DFT results

## CrTeSe (space group P3m1)
r²SCAN+rVV10 results
reflectance dip wavelength: 640 nm
dip reflectance: 28 %

## GaAg10Mg6 (space group P-31m)
r²SCAN results
reflectance dip wavelength: 520 nm
dip reflectance: 74 %

## La6MgAl5 (space group Cmmm)
r²SCAN results
reflectance dip wavelength: 600 nm
dip reflectance: 55 %

## Sn3AlMg4Sr2 (space group P-4m2)
r²SCAN results
reflectance dip wavelength: 660 nm
dip reflectance: 42 %

## CuPtZr (space group I4mm)
r²SCAN results
reflectance dip wavelength: 440 nm
dip reflectance: 39 %

## AgPdY (space group I4mm)
r²SCAN results
reflectance dip wavelength: 540 nm
dip reflectance: 30 %

## cubic Laves phase Co2Lu (space group Fd-3m)
r²SCAN results
reflectance dip wavelength: 400 nm
dip reflectance: 49 %

## ZnCuLaCa (space group F-43m)
r²SCAN results
reflectance dip wavelength: 590 nm
dip reflectance: 49 %

## CaAu4Sn5 (space group Immm)
r²SCAN results
reflectance dip wavelength: 450 nm
dip reflectance: 53 %

## Pt3RhTa (space group C2/c)
r²SCAN results
reflectance dip wavelength: 540 nm
dip reflectance: 55 %

## V5Mn4Fe (space group P4/mmm)
r²SCAN results
reflectance dip wavelength: 500 nm
dip reflectance: 47 %

## La6PtAu5 (space group Immm)
r²SCAN results
reflectance dip wavelength: 740 nm
dip reflectance: 54 %

## AgMgCaSr (space group F-43m)
r²SCAN results
reflectance dip wavelength: 510 nm
dip reflectance: 46 %

## Y8As3S4 (space group C2/m)
r²SCAN results
reflectance dip wavelength: 450 nm
dip reflectance: 22 %

## Sc6SnSb5 (space group C2/m)
r²SCAN+rVV10 results
reflectance dip wavelength: 560 nm
dip reflectance: 42 %

## Sc4Cu3Zn (space group Pmmm)
r²SCAN results
reflectance dip wavelength: 480 nm
dip reflectance: 34 %

## Al4CuRh3La2 (space group P-4m2)
r²SCAN results
reflectance dip wavelength: 580 nm
dip reflectance: 51 %

## Sc8SiTe4Se3 (space group R-3m)
r²SCAN results
reflectance dip wavelength: 460 nm
dip reflectance: 26 %

## Y3Zr2TaN6 (space group C2/m)
r²SCAN results
reflectance dip wavelength: 450 nm
dip reflectance: 8 %

## Rh2MgBa2 (space group Immm)
r²SCAN results
reflectance dip wavelength: 520 nm
dip reflectance: 45 %

## Al7Zn4Ag (space group P-3m1)
r²SCAN results
reflectance dip wavelength: 610 nm
dip reflectance: 82 %

## Hf3Fe2Ru (space group P4/mmm)
r²SCAN results
reflectance dip wavelength: 540 nm
dip reflectance: 47 %

## Sn3PtK (space group I4mm)
r²SCAN results
reflectance dip wavelength: 540 nm
dip reflectance: 47 %

## NiP4 (space group P21/c)
r²SCAN results
reflectance dip wavelength: 670 nm
dip reflectance: 34 %